Q: What does hybrid DFT (HSE06) give for Zr₆CoAs₂ in No. 189 (r2SCAN-relaxed structure)?
A: The mean Fermi velocity is 4.49 ×10⁵ m/s.

Task: estimate the CCSD(T)//ωB97X-D3(BJ) result for gaseous CFBr (name: bromofluoromethylene).
Answer: vertical ionization energy 10.56 eV and adiabatic ionization energy 9.87 eV

Task: estimate the rev-vdW-DF2 result for the reaction AlH2(N(CH3)3)* → AlH(N(CH3)3)* + H* on Rh(111) (remark: this method puts whole depositions too far uphill).
Answer: reaction energy (each species adsorbed separately) -0.07 eV

Task: estimate the PBEsol (partly with r2SCAN force constants) + T-matrix and Boltzmann transport result for Cd on Mg's site in MgO in Fm-3m (neutral, 1e20 defects/cm³) (remark: the same calculation in r2SCAN missed its lab check).
Answer: lattice thermal conductivity at 300 K (with only the defect's mass change) 44.1 W/(m K) and lattice thermal conductivity at 300 K (with only the defect's force-constant change) 48.6 W/(m K)

Task: estimate the harmonic transition-state theory on r2SCAN+rVV10//rev-vdW-DF2 result for the reaction Mo((CH3)3CN)2* → Mo((CH3)3CN)* + (CH3)3CN* on Si-terminated Mo3Si(110) (remark: the same calculation in rev-vdW-DF2 missed its lab check on barriers).
Answer: log10 of the forward rate constant in s⁻¹ (200 °C) -0.9, log10 of the forward rate constant in s⁻¹ (300 °C) 1.4, log10 of the forward rate constant in s⁻¹ (400 °C) 3.0 and log10 of the backward rate constant in s⁻¹ (300 °C, per site at unit coverages) 3.8

Q: What does rev-vdW-DF2 give for H scission step BH₂OC(CH₃)(CHC(CH₃)(O))* → BHOC(CH₃)(CHC(CH₃)(O))* + H* on the (111) facet of Ir (remark: this method missed its lab check; the barrier may be far too high, as the path may not begin at the reactant's lowest pose; an earlier saddle may be higher)?
A: The activation barrier from the adsorbed reactant is 0.33 eV and the energy of the transition state relative to the gas-phase reactant is -1.74 eV.

Q: What does DLPNO-CCSD(T)/CBS//B3LYP-D4 plus ωB97M-V/SMD solvation with no outer waters give for the conversion of [Si(OH)₄] to [Si(C₂H₄NO₂)(OH)₃] in water with uptake of C₂H₅NO₂ and release of H₂O (ligand, in any protonation state: glycinate) (remark: not checked against measurements, and ωB97M-V/SMD's mean absolute error on binding constants is 8.1 log units)?
A: The log10 of the equilibrium constant at 25 °C is -4.8.

Task: estimate the PBE0-D3(BJ)/SMD//B3LYP-D4 result for Si–N bond cleavage by aqueous H₂PO₄⁻ in the silicon nitride cluster model Si(NH₂)₂(OH)-NHSiH₃ (explicit solvation by 3 further H2O, 1 mol dm⁻³ etchant, by an associative mechanism) (remark: this method missed its lab check).
Answer: Gibbs energy of the reactant complex relative to the separated reactants (25 °C) -1.7 kJ/mol, Gibbs energy of the first transition state relative to the separated reactants (Si-O forms and H transfer, 25 °C) 34.1 kJ/mol, Gibbs energy of the first intermediate relative to the separated reactants (adduct, 25 °C) -30.7 kJ/mol, Gibbs energy of the second transition state relative to the separated reactants (H transfer, 25 °C) -11.1 kJ/mol, Gibbs energy of the second intermediate relative to the separated reactants (adduct, 25 °C) -18.3 kJ/mol and Gibbs energy of the product complex relative to the separated reactants (25 °C) -30.3 kJ/mol

Task: estimate the PBEsol on HSE06 geometries result for a vacant O site in monoclinic zirconium dioxide in No. 14 (charge -1, spin 1/2, on the O site with 4 Zr at a mean 2.21 Å, about C1 symmetry, nucleus: O with 3 Zr at 2.05 to 2.14 Å, 5.2 Å from the atom with the most spin).
Answer: isotropic ¹⁷O hyperfine coupling a -4.15 MHz, axial ¹⁷O hyperfine coupling b (A∥ = a + 2b) -0.52 MHz, quadrupole coupling eQVzz/h of ¹⁷O -0.69 MHz and net spin on the atom (in its Voronoi cell) 0.005 electrons

Task: estimate the PW6B95-D3(BJ)//ωB97X-D3(BJ) result for the gas-phase reaction HfCpCl3 + cyclo[OSiH2OSiH2OSiH2] → Hf(OSiH2OSiH2OSiH2(cyclo[CHCHCHCHCH]))Cl3 (second reactant: a molecular model of a siloxane ring of three Si; surface modeled: silica) (remark: not checked against measurements).
Answer: activation enthalpy at 298 K (from separated reactants, singlet path) 170.7 kJ/mol

Task: estimate the ωB97M-V//ωB97X-D3(BJ) result for the gas-phase oxidative addition Rh(acac)(cod) + HI → RhH(acac)(cod)I (acac: acetylacetonate, cod: 1,5-cyclooctadiene) (remark: this method missed its lab check on activation energies).
Answer: activation enthalpy at 298 K (from separated reactants, singlet path) 12.6 kJ/mol

Q: What does rev-vdW-DF2//r2SCAN+rVV10 give for the reaction O-H* + Hf(MeCp)2Me(OMe) → O-Hf(MeCp)2(OMe)* + CH4 (first ligand exchange) on hydroxylated monoclinic HfO2(-111), with 2.3 terminal OH and 2.3 bridging OH per nm² (1.31 nm² cell) (remark: not checked against measurements; other bonds change too)?
A: The reaction energy (from the separated reactants to the separated products) is -2.30 eV, the reaction energy (from the separated reactants to the adsorbed products, before desorption) is -2.59 eV and the desorption energy of the gaseous product is 0.29 eV.